{"formula": "tetragonal Ti9Fe2Ru18B8", "sg": "#127", "xc": "r²SCAN", "electric field gradient Vzz at Fe [×10²¹ V/m²]": 1.68, "EFG asymmetry parameter η at the Fe site": 0.72}
{"formula": "monoclinic Ba5PbS6", "sg": "#12", "xc": "r2SCAN+rVV10", "elastic constant C11 [GPa]": 81.7, "elastic constant C12 [GPa]": 27.0, "elastic constant C13 [GPa]": 36.7, "elastic constant C22 [GPa]": 81.5, "elastic constant C23 [GPa]": 36.7, "elastic constant C33 [GPa]": 72.0}
{"formula": "monoclinic Rb5V2S6", "sg": "#15", "xc": "r2SCAN+rVV10", "net magnetic moment μ [Bohr magnetons per atom]": 0.00}
{"formula": "hexagonal La2O2Se (lanthanum oxyselenide)", "sg": "#194", "xc": "r2SCAN shifted to the HSE06 gap", "photon energy at which the direct absorption coefficient reaches 1 μm⁻¹ [eV]": 3.61, "computed absorption onset energy minus bandgap [eV]": 0.41, "photon energy at which the direct absorption coefficient reaches 10 μm⁻¹ [eV]": 4.25, "direct optical absorption coefficient α at λ = 589 nm [per μm]": 0.00, "ideal solar cell efficiency for a 0.5 μm thick absorber with direct absorption only [%]": 0.9}
{"formula": "orthorhombic CaTbCuSe2S", "sg": "#63", "xc": "r²SCAN", "average volume per atom [A^3/atom]": 22.2}
{"formula": "orthorhombic Cu3Zn2Al", "sg": "#65", "xc": "r²SCAN", "computed Eg [eV]": 0.00}
{"formula": "tetragonal KTlIn2I8", "sg": "#119", "xc": "r2SCAN+rVV10", "formation energy per atom [eV atom⁻¹]": -0.78}
{"formula": "tetragonal Ba3RhO5", "sg": "#127", "xc": "r²SCAN", "formation energy per atom [eV atom⁻¹]": -2.23}
{"formula": "HoErAg2Se4", "sg": "Cmm2", "xc": "HSE06", "remark": "4f levels left out", "computed Eg [eV]": 1.84}
{"formula": "monoclinic Ba3PtGa3", "sg": "#12", "xc": "r²SCAN", "Fermi-level density of states [per eV per atom]": 0.46}
{"formula": "Ni15Zn4Ga", "sg": "P4/mmm", "xc": "r²SCAN", "net magnetic moment μ [Bohr magnetons per atom]": 0.34}
{"formula": "monoclinic Ba5CmO6", "sg": "#12", "xc": "r²SCAN", "per-atom electron population of the occupied Ba(5p) states": 5.8, "band center ε_5p − EF of occupied Ba states [eV]": -14.03, "occupation number n_6d per Cm atom": 1.3, "centroid of the occupied Cm 6d PDOS (EF = 0) [eV]": -4.47, "occupation number n_5f per Cm atom": 7.1, "centroid of the occupied Cm 5f PDOS (EF = 0) [eV]": -3.44}
{"formula": "Sr2Ag4Zn3Ga", "sg": "P-4m2", "xc": "r²SCAN", "Sr 4d partial density of states at the Fermi level per eV per Sr atom": 0.58, "Ag 4d partial density of states at the Fermi level per eV per Ag atom": 0.041, "Zn 3d partial density of states at the Fermi level per eV per Zn atom": 0.005, "Ga 4s partial density of states at the Fermi level per eV per Ga atom": 0.039, "Ga 4p partial density of states at the Fermi level per eV per Ga atom": 0.75}
{"formula": "orthorhombic Au4Ga3Sn", "sg": "#25", "xc": "r²SCAN", "per-atom electron population of the occupied Au(5d) states": 9.6, "band center ε_5d − EF of occupied Au states [eV]": -5.19, "per-atom electron population of the occupied Ga(4s) states": 1.5, "band center ε_4s − EF of occupied Ga states [eV]": -5.91, "per-atom electron population of the occupied Ga(4p) states": 2.0, "band center ε_4p − EF of occupied Ga states [eV]": -4.10}
{"formula": "tetragonal Y2ScSi2", "sg": "#127", "xc": "r²SCAN", "saturation magnetisation μ_0M_s [T]": 0.064, "spin polarization of the density of states at the Fermi level [%]": 14}
{"formula": "monoclinic BaEu2Si3O10", "sg": "#11", "xc": "r2SCAN shifted to the HSE06 gap", "refractive index in the long-wavelength limit": 1.72, "ε_inf": 2.96, "n(589 nm)": 1.75, "optical birefringence (λ → ∞)": 0.073, "double refraction for 589 nm light": 0.090, "νd": 27}
{"formula": "cubic V6AuAs", "sg": "#200", "xc": "r²SCAN", "V 3d partial density of states at the Fermi level per eV per V atom": 0.60, "Au 5d partial density of states at the Fermi level per eV per Au atom": 0.077, "As 4s partial density of states at the Fermi level per eV per As atom": 0.007, "As 4p partial density of states at the Fermi level per eV per As atom": 0.058}
{"formula": "triclinic C8H7Br3N2O3", "sg": "#2", "xc": "r2SCAN+rVV10", "E(VB) − E(VB−1) [eV]": 0.25}
{"formula": "monoclinic Al4(PO4)3(OH)3", "sg": "#15", "xc": "r²SCAN", "electron effective mass along a direction 23° from [001] [mₑ]": 0.50, "me* perpendicular to that axis [mₑ]": 0.47}
{"formula": "monoclinic SeS2 (selenium disulphide)", "sg": "#5", "xc": "r2SCAN+rVV10", "formation energy per atom [eV atom⁻¹]": 0.05}
{"formula": "orthorhombic La7PN5", "sg": "#63", "xc": "r²SCAN", "ρλ product along the least favorable axis [×10⁻¹⁶ Ω m²]": 130}
{"formula": "rhombohedral Sc3Co8Cu", "sg": "#160", "xc": "r²SCAN", "Drude plasma frequency [eV]": 3.24, "rms Fermi velocity ⟨v_F²⟩^(1/2) [×10⁵ m/s]": 2.41, "product of electrical resistivity ρ and carrier mean free path λ [×10⁻¹⁶ Ω m²]": 14.4, "minimum unscreened plasma frequency [eV]": 2.86, "largest principal plasma frequency [eV]": 3.41, "ρ0λ along the best axis [×10⁻¹⁶ Ω m²]": 13.0}
{"formula": "triclinic C8H6F3IO6S", "sg": "#2", "xc": "r2SCAN+rVV10", "average Bader volume of C [Å3]": 9.1, "average Bader volume of H [Å3]": 4.5, "average Bader volume of O [Å3]": 17.3, "average Bader volume of S [Å3]": 4.9, "average Bader volume of I [Å3]": 31.4, "average Bader volume of F [Å3]": 14.7}
{"formula": "orthorhombic TiV2Al3", "sg": "#65", "xc": "r²SCAN", "incompressibility [GPa]": 116}